DFT results

With rev-vdW-DF2//r2SCAN+rVV10, we obtain for the removal of one surface atom as In(g) on initially bare InP(110), after adsorbing 5.4 F per nm² (1.47 nm² cell) (remark: not checked against measurements; a rebuilt layer, which a real surface needn't reach; an upper bound) an E_rem, lowest value among the sites found, any ligands sourced from the surface of 4.67 eV. Calculations on the removal of one surface atom as PtI2(g) on initially unpassivated platinum (111) surface with iodine adsorbed to an areal density of 11.2 atoms/nm² (0.80 nm² cell) with RPBE//r2SCAN+rVV10 (remark: not checked against measurements; a rebuilt layer, which a real surface needn't reach; an upper bound) yield an E_rem, lowest value among the sites found, any ligands sourced from the surface of 1.59 eV. With r2SCAN+rVV10, we obtain for the removal of one surface atom as SiF4(g) on α-cristobalite SiO2(101) with 4.9 F per nm², after replacing 1.8 O per nm² by 2 F each (1.63 nm² cell) (remark: not checked against measurements; an upper bound) an E_rem, lowest value among the sites found, any ligands sourced from the surface of 2.67 eV. Calculations on the removal of one surface atom as Ru(g) on initially bare Ru(0001), after adsorbing 4.0 Br per nm² (0.76 nm² cell) with rev-vdW-DF2//r2SCAN+rVV10 (remark: not checked against measurements; an upper bound) yield an E_rem, lowest value among the sites found, any ligands sourced from the surface of 8.59 eV. With RPBE//r2SCAN+rVV10, we obtain for the removal of one surface atom as HfBr4(g) on initially clean m-HfO₂(1̄11) with an adsorbed HBr density of 6.9 × 10¹⁴ cm⁻² (1.31 nm² cell) (remark: not checked against measurements; a rebuilt layer, which a real surface needn't reach; an upper bound) an E_rem, lowest value among the sites found, any ligands sourced from the surface of 0.50 eV. With HSE06//r2SCAN+rVV10, we obtain for the removal of one surface atom as GeCl(g) on Si0.5Ge0.5(100), with OH on each dimer's Si and H on its Ge, on alternate sides of the row, after replacing 0.8 OH per nm² by Cl (1.23 nm² cell) (remark: not checked against measurements; an upper bound; one random arrangement of the alloy) an E_rem, lowest value among the sites found, any ligands sourced from the surface of 5.14 eV. With RPBE//r2SCAN+rVV10, we obtain for the removal of one surface atom as NH3(g) on AlN(10-10), with one OH on each top Al and one H on each top N, after adsorbing 2.2 HF per nm² (0.93 nm² cell) (remark: not checked against measurements; a rebuilt layer, which a real surface needn't reach; an upper bound; the starting surface has a lower form) an E_rem, lowest value among the sites found, any ligands sourced from the surface of -0.44 eV. With RPBE//r2SCAN+rVV10, we obtain for the removal of one surface atom as AlF3(g) on initially clean a-Al₂O₃ after O → 2 F exchange at 7.2 O sites per nm² (1.11 nm² cell) (remark: not checked against measurements; a rebuilt layer, which a real surface needn't reach; an upper bound; one patch of a glass that a learned potential made; the slab may be too thin) an E_rem, lowest value among the sites found, any ligands sourced from the surface of 3.49 eV. Calculations on the removal of one surface atom as CO2(g) on diamond(100) slab with O surface coverage of 15.8 atoms per square nanometre, built from the bare (2×1) surface with symmetric dimers (1.01 nm² cell) with RPBE//r2SCAN+rVV10 (remark: not checked against measurements; a rebuilt layer, which a real surface needn't reach; an upper bound; r2SCAN+rVV10's magnetism here may be an artefact) yield an E_rem, lowest value among the sites found, any ligands sourced from the surface of 1.90 eV. With RPBE//r2SCAN+rVV10, we obtain for the removal of one surface atom as Cu(g) on initially unpassivated copper (110) surface with bromine adsorbed to an areal density of 1.4 atoms/nm² (0.72 nm² cell) (remark: not checked against measurements; an upper bound) an E_rem, lowest value among the sites found, any ligands sourced from the surface of 3.28 eV. Calculations on the removal of one surface atom as SiCl(g) on initially bare Si(100), with buckled dimers (p(2×2)), after adsorbing 6.8 Cl per nm² (1.18 nm² cell) with r2SCAN+rVV10 (remark: not checked against measurements; an upper bound) yield an E_rem, lowest value among the sites found, any ligands sourced from the surface of 6.22 eV. Calculations on the removal of one surface atom as GaF(g) on initially clean GaAs(110) with 4.4 adsorbed HF molecules per nm² (1.35 nm² cell) with HSE06//r2SCAN+rVV10 (remark: not checked against measurements; an upper bound) yield an E_rem, lowest value among the sites found, any ligands sourced from the surface of 3.98 eV.